Computed values

We ran rev-vdW-DF2 on an ordered monolayer of the thiol C8H18S (R-SH → RS* + H*, R = octyl, H* on a surface anion) on bare monoclinic ZrO2(001) (2.48 molecules per nm², 2 per cell) (remark: not checked against measurements; the surface may rebuild to a lower form; includes a rearrangement of the surface) and found that its SAM formation energy per molecule vs the unfunctionalized surface and gas-phase precursor (negative if exothermic) is -1.99 eV and its SAM formation energy per area vs the unfunctionalized surface and gas-phase precursor (favorable when negative) is -4.9 eV/nm².

We ran hybrid DFT (HSE06) on a pair made of a nitrogen-for-oxygen substitution and a nitrogen-for-oxygen substitution in ordered Hf$_{0.5}$Zr$_{0.5}$O$_2$ (Pc) (polar orthorhombic phase, Hf and Zr in alternate (001) planes, charge +1, spin 1/2, on the O site with 1 Hf and 2 Zr at a mean 2.11 Å and the O site with 1 Hf and 2 Zr at a mean 2.11 Å, about C1 symmetry, nucleus: N with 1 N at 1.36 Å, 2 Zr at 2.19 to 2.20 Å and 2 Hf at 2.34 to 2.90 Å, part of the defect, 1.36 Å from the atom with the most spin) and found that its ¹⁴N Fermi contact hyperfine constant is 4.98 MHz, its ¹⁴N dipolar HFCC A$_{dip}$ (A∥ = A$_{iso}$ + 2A_dip) is 14.9 MHz, its ¹⁴N nuclear quadrupole coupling constant is -3.39 MHz, its electric field gradient asymmetry parameter is 0.85, its ∫(ρ↑ − ρ↓) dV over the atom's Voronoi cell is 0.292 electrons and its s contribution to the site's PAW-sphere spin magnetisation is 0.005 electrons.

We ran hybrid DFT (HSE06) on O interstitial close to the Si(001)/Si$_2$N$_2$O interface (0.3 Å into the Si from interface 2, bonded to 2 Si at charge 0, bonded to 2 Si at charge -2) (remark: one site in one model; a metastable level; its rebonding leaves an atom further out short of a bond; the defect moves or rebonds away from this site; this method missed its lab check; includes rebonding) and found that its unrelaxed charge transition level (-1 → -2, initial-state geometry) with respect to the valence band top of Si is 0.81 eV, its E$_{relax}$ after vertical transition (-1 → -2) is 0.37 eV and its configuration-coordinate difference ΔQ between the -1 and -2 charge states is 2.2 amu^½ Å.

When a pair made of a lanthanum vacancy and an aluminum-for-lanthanum substitution in hexagonal lanthanum oxide (charge -3, atom: O with 1 Al at 1.78 Å and 3 La at 2.45 to 3.06 Å, 1.8 Å from the defect) is calculated with DFT (r2SCAN), the net Bader charge on O in the ground state is -1.52 e and the O Bader charge variation ΔQ with respect to the perfect lattice is -0.16 e.

When thermal ALD growth of Mo on the Mo(111) surface by alternating pulses of (η5-C5H5)Mo(CO)2(NO) and O$_2$ (doses: 10 Pa for 2 s then 100 Pa for 10 s, with 5 s purges) is calculated with a mean-field microkinetic model on optB88-vdW//rev-vdW-DF2 (worse than guessing on published processes) (remark: this model missed its lab check; the growth of metal is probably false, as such processes give oxides; the precursor already loosens a ligand as it lands; the model has no sink for the precursor's carbon, so any that stays limits growth; saturation is unsure, as dense layers rebuild the surface; self-limited growth), the net number of Mo atoms deposited per unit area per cycle at 400 °C is 6.5 atoms/nm².

When an O atom (bonded to 3 In and 1 Zn; 3.86 Å from the defect) at an O vacancy holding two H (charge +2; as one H on metal and a hydroxyl; the missing O was bonded to 2 In, 1 Ga and 1 Zn; nearest metals In at 2.2 Å, Zn at 2.2 Å, In at 2.3 Å, Ga at 2.3 Å and In at 3.4 Å) in amorphous In-Ga-Zn oxide (In:Ga:Zn = 5:1:3) is calculated with DFT (r2SCAN) (remark: such values missed their lab check; a learned potential made the glass), the oxygen-17 quadrupolar coupling C_Q is -2.85 MHz and the quadrupolar asymmetry parameter η$_Q$ is 0.65.

We ran ωB97X-D3(BJ) on gaseous Cr(CO)5(PH3)⁺ (doublet, cation of: pentacarbonyl(phosphine)chromium) and found that its ZPE correction is 1.896 eV.

We ran HSE06 on r2SCAN geometries on the P63mc phase of GaN incorporating 1.2×10²¹ Hf atoms per cm³ in place of 2.78% of its Ga atoms (periodic array of neutral dopants, at the undoped r2SCAN lattice, no spin-orbit coupling) (remark: this method missed its lab check) and found that its band-filling shift of the absorption edge for as many electrons in the rigid bands of the dopant-free host is 1.528 eV, its m*$_{opt}$ (undoped host, rigid bands, same electron concentration) is 0.446 mₑ and its unscreened plasma frequency ħω_p (rigid-band model of the undoped host, same electron density) is 1.94 eV.

We ran HSE06-D3(BJ)//r2SCAN+rVV10 on the etch step *In + *OH + HBr(g) → *In-Br + H2O(g) (HBr turning OH into H2O, with its Br going to In; once the site has reacted with 1 HBr) on bare amorphous InGaZnO4 (1.16 nm² cell) (remark: not checked against measurements; one patch of a glass that a learned potential made; other bonds change too; the path doesn't form the gaseous product; the reference surface relaxed to a lower form) and found that its reverse barrier from the adsorbed products is 1.43 eV.

We ran transition-state theory with Eckart tunneling on r2SCAN-D4//ωB97X-D3(BJ) on gas-phase oxidative addition of CH$_3$OH at Ru(cod)(CO)$_2$ to form RuH(CH$_3$O)(cod)(CO)$_2$ (cod: 1,5-cyclooctadiene) (remark: the same calculation in ωB97M-V missed its lab check on rates; may be far slower at low pressure) and found that its log10 rate constant (cm3 molecule-1 s-1, 100 °C, high-P limit) is -23.4, its log10 rate constant (cm3 molecule-1 s-1, 200 °C, high-P limit) is -21.8, its log10 rate constant (cm3 molecule-1 s-1, 300 °C, high-P limit) is -20.7 and its log10 rate constant (cm3 molecule-1 s-1, 400 °C, high-P limit) is -19.8.

We ran transition-state theory on RPBE with PBEsol's prefactor on a single adatom of Co at a step of type A (square microfacet) on Ru(0001) (remark: the same calculation in r2SCAN+rVV10 missed its lab check on barriers) and found that its k$_{edge}$ per path for hopping along the step foot (T = 25 °C) is 0.95 s⁻¹, its k$_{edge}$ per path for hopping along the step foot (T = 100 °C) is 370 s⁻¹, its k$_{edge}$ per path for hopping along the step foot (T = 250 °C) is 340000 s⁻¹ and its k$_{edge}$ per path for hopping along the step foot (T = 400 °C) is 1.5e+07 s⁻¹.

We ran ωB97M(2) with measured sublimation enthalpies on the reaction Co(acac)2(g) + BH3(g) → Co(s) + BH2OC(CH3)(CHC(CH3)(O))(g) + 2 C2H4(g) + CO2(g) (acac: acetylacetonate) (remark: the same calculation in ωB97M-V missed its lab check) and found that its reaction enthalpy ΔH at T = 298 K is -0.74 eV.

When an ordered monolayer of the aminosilane C22H49NSi (O-H* + R-SiMe2(NMe2) → O-SiMe2R* + HNMe2, R = octadecyl) on hydroxylated rutile SnO2(110), with 4.7 terminal OH and 4.7 bridging OH per nm² is calculated with rev-vdW-DF2 (remark: this kind of calculation missed its lab check; sensitive to the slab's thickness), the energetically most favourable coverage on a per-molecule basis, of 2.33 and 3.11 is 2.33 molecules/nm².

When Rh(C5H5) fragments adsorbed on Rh(211) (1.07 nm² cell) is calculated with rev-vdW-DF2 (remark: a lone adsorbate has a lower form), the Φ at 0.9 adsorbates per nm² is 4.34 eV and the Bader net charge per adsorbed species (mean) at 0.9/nm² is 0.22 e.

When I at a vacancy trap on the Ta sublattice of TaN (tantalum nitride) (P$\bar{6}$m2) (I next to 6 N and 8 Ta, including the vacancy's formation, I taken from I2 gas, removed Ta referred to the pure element) is calculated with DFT (r2SCAN) (remark: not checked against measurements), the solution energy without ZPE correction is 9.29 eV and the ZPE-corrected solution energy is 9.31 eV.

When a surface Si atom (bonded to Si and Ge, and to 2 O of the adsorbate; 0.4 Å below the adsorbate-free surface's top heavy atom) beside reacted H2O2 (split into OH (on Ge and Si) and OH (on Si)) on uncovered (100) face of Si$_{0.5}$Ge$_{0.5}$, reconstructed into asymmetric dimers with primitive (2×2) periodicity (coverage 0.82 per nm²) is calculated with r2SCAN+rVV10 (remark: one random arrangement of the alloy; other products may be lower), the d(Si–Si) is 2.37 Å, the d_Si-Ge is 2.40 Å, the shortest Si–O bond length to the adsorbate is 1.65 Å and the d$_{max}$(Si–O) to the adsorbate is 1.73 Å.

When a Si atom (in C5H16NSi, which has no bond to the surface; bonded to 3 C and N) of reacted SiMe3(NMe2) (turned into C5H16NSi (with H from the slab, with no bond to the surface)) on GaAs(100)-(2×2), ending in As dimers with one H each (coverage 0.78 per nm²) is calculated with PBEsol ΔSCF on r2SCAN+rVV10 geometries (remark: its lab check passed, but had no case like this; other products may be lower), the BE(Si 2p3/2) relative to E$_{vac}$ of the surface prior to adsorption (single-line experimental calibration) is 106.97 eV.

When Nb_4 on TiN(111):NH, with NH in all sites of the next N layer is calculated with r2SCAN+rVV10 (remark: an idealized termination; this method missed its lab check; reactions weren't searched for, so a lower one may exist), the energy of the configuration with broken surface bonds relative to the lowest-energy intact one is -5.72 eV.

We ran r2SCAN-D4/SMD//B3LYP-D4 on Ge–Si bond cleavage in Ge(SiH$_3$)(OH)F-SiH$_3$ (a cluster model of SiGe) by HF$_2$⁻ in aqueous solution (3 further explicit waters, etchant at 1 mol/L, an alternative to the lowest path found, associative path) (remark: this method missed its lab check; rough, as a constrained structure stands in for a saddle; ωB97M-V's barriers for Ge and SiGe are far above those from measured etch rates) and found that its Gibbs free energy barrier at 25 °C (largest rise from the reactants or any preceding minimum) is 128.5 kJ/mol.

When the fcc Ir Σ9 (114)[1$\bar{1}$0] symmetrical tilt grain boundary containing Cl (substituting for Ir, 3.19 solute atoms per nm²) is calculated with DFT (r2SCAN) (remark: a lower structure may exist), the minimum Cl-Ir distance is 2.36 Å, the closest Cl-Cl approach is 2.72 Å, the QTAIM (Bader) atomic charge of the Cl solute is -0.31 e and the segregation-induced normal expansion of the grain boundary, relative to the undecorated boundary is 0.10 Å.

We ran rev-vdW-DF2 on the band of the Al-N stretch of NH2 bonded to Al (mixed with the motion of the slab's own bonds; the lower in wavenumber of 2 such; 5 modes per cell) at the reacting site before the step N-H* + MoO2Cl2 → N-MoO2Cl* + HCl on AlN(10-10), with one NH2 on each top Al and one H on each top N (0.9 nm² cell) (remark: not checked against measurements) and found that its integrated IR absorption intensity per cell, polarised along the surface normal is 0.2 km/mol.

We ran RPBE on rescaled r2SCAN geometries on an added oxygen atom in amorphous Ru$_{50}$Zr$_{50}$ (mean over cells, without zero-point energy) (remark: not checked against measurements; for H in metallic glasses such barriers are mostly above the measured ones; a learned potential made the glass) and found that its per-atom activation energy of the permeation coefficient with spin-triplet O$_2$ gas as the reference is -2.28 eV.

We ran ωB97M-V//r2SCAN+rVV10 on the ligand transfer F* + AlCl(CH3)2 → CH3* + AlFCl(CH3), which hands CH3 to a top Al atom (originally bonded to 5 F) on α-AlF$_3$(01$\bar{1}$2) (CN = 5 site) (1.92 nm² cell) (remark: r2SCAN+rVV10 missed its lab check on barriers; a higher saddle may lie on the way; a lower path may exist; a more strongly bound state lies off this path; the saddle may be that of another motion) and found that its max_(i<j) (E$_j$ − E$_i$) along the reaction path, including desorption is 2.98 eV.

We ran PBEsol (partly with r2SCAN force constants) + T-matrix on a niobium-for-magnesium substitution in periclase (magnesium oxide) (neutral, 3 unpaired electrons) (remark: not checked against measurements; leaves out scattering by the defect's spin or reorientation) and found that its minimum resonant phonon-scattering frequency, sharp or broad, from the phase shifts δ(ω) is 6.1 THz.

When an interstitial nitrogen atom in ordered AlSb$_{0.5}$As$_{0.5}$ (P$\bar{4}$m2) (an ordered alloy) is calculated with r2SCAN+rVV10 (remark: the spin is unsure; a lower state may be missing), the unpaired electron count at charge +1 is 0.0, the unpaired electron count at charge 0 is 1, the unpaired electron count at charge -2 is 1, the unpaired electron count at charge -3 is 0.0, the N site-projected magnetic moment inside the PAW augmentation sphere, defect charge 0 is 0.02 Bohr magnetons and the N site-projected magnetic moment inside the PAW augmentation sphere, defect charge -2 is 0.01 Bohr magnetons.

We ran DFT (r2SCAN) on nitrogen at the coincidence-lattice interface between the (001) faces of Cu and TiN (one solute atom per 0.83 nm², matched at 13:9 surface cells, rotated by 33.7°, TiN strained by 1.5% and 1.5%) (remark: not checked against measurements; an idealized interface, with no sites tried inside the TiN) and found that its surface segregation energy of an interstitial solute from bulk Cu onto the Cu fracture surface (< 0 when bound) is -2.36 eV.

We ran RPBE//r2SCAN+rVV10 on the etch reaction CoF2(s) + 2 CH4(g) → Co(CH3)2(g) + 2 HF(g) of bulk CoF2 (P42/mnm) (remark: only r2SCAN+rVV10 has a lab check's verdict) and found that its overall energy of reaction per atom etched is 4.35 eV.

We ran HSE06 (partly with r2SCAN force constants) + T-matrix and Boltzmann transport on a strontium-for-gallium substitution in β-gallium oxide (C2/m) (octahedral Ga site, charge -1, no free-carrier scattering, 1e20 defects/cm³, averaged over directions) (remark: the same calculation in r2SCAN missed its lab check on dopants that give free carriers; the defect's scattering is probably a little low; probably a little high, from the phonon mesh) and found that its lattice thermal conductivity reduction at 300 K is 22 % and its increase in inverse thermal conductivity at 300 K is 17 m K/kW.

We ran r2SCAN-D4//ωB97X-D3(BJ) on the product complex of the gas-phase ligand exchange RhCl3 + Ga(CH3)3 → Rh(CH3)Cl2 + Ga(CH3)2Cl (singlet) (remark: not checked against measurements; a ground state's spin is unsure) and found that its 298 K enthalpy referenced to the isolated reactants is -309.8 kJ/mol.

When a shorted capacitor of polar (Pca21) ZrO2 (001) between W(110) electrodes (8 cation planes thick, bcc W strained to fit the film, abrupt single-domain model, polarization counted from cubic fluorite, polarized from bottom to top, with one O moved from the film's outermost layer into the electrode at the top interface, one per 80 Å², neutral cell, planes counted from the interface that the polarization points away from) is calculated with r2SCAN+rVV10 (remark: not checked against measurements), the mean Bader charge per cation in cation plane 1 is 2.46 e, the mean Bader charge per cation in cation plane 2 is 2.68 e, the mean Bader charge per cation in cation plane 3 is 2.68 e, the mean Bader charge per cation in cation plane 4 is 2.68 e, the mean Bader charge per cation in cation plane 5 is 2.68 e and the mean Bader charge per cation in cation plane 6 is 2.68 e.

When the reaction 116/5 Ti5Si3(s) + Ti(CH3CH(CH3)O)4(g) → 87/5 Ti5Si4(s) + 14 TiH2(s) + 12 TiC(s) + 4 TiO(s) is calculated with r2SCAN+rVV10//rev-vdW-DF2 (remark: this method missed its lab check, putting depositions too far uphill), the electronic energy change of the reaction, ΔE is -31.52 eV, the thermodynamic driving force as ΔG of reaction at 200 °C, each gas at 1 bar is -30.03 eV, the thermodynamic driving force as ΔG of reaction at 300 °C, each gas at 1 bar is -29.23 eV and the thermodynamic driving force as ΔG of reaction at 400 °C, each gas at 1 bar is -28.42 eV.

When the gas-phase protolysis Ru(NH2)2F3 + NH3 → Ru(NH2)3F2 + HF is calculated with PBE0-D3(BJ)//ωB97X-D3(BJ) (remark: the same calculation in ωB97M-V missed its lab check on transition metals' reaction enthalpies), the Δ$_r$H(298 K) is -5.0 kJ/mol.